Calculated properties

When AuBr (space group P42/ncm) is calculated with PBE+D3(BJ), the lowest zone-center optical phonon frequency (negative if imaginary) is 21.28 cm-1, the average ε∞ is 6.323 and the zero-frequency electronic refractive index (directional average) is 2.514.

We ran PET-OMat-S (machine-learned potential) on SrZrPt₄ (space group F4̄3m, no. 216) and found that its lowest zone-center optical phonon frequency (negative if imaginary) is 29.52 cm-1.

We ran PET-OMat-S (machine-learned potential) on KMnO₂ (space group I4̄2d, no. 122) and found that its lowest zone-center optical phonon frequency (negative if imaginary) is 106.7 cm-1.

We ran r2SCAN on skutterudite iridium triantimonide ([111] axis strained uniaxially by -1.6%) and found that its lowest zone-center optical phonon frequency (negative if imaginary) is 85.30 cm-1.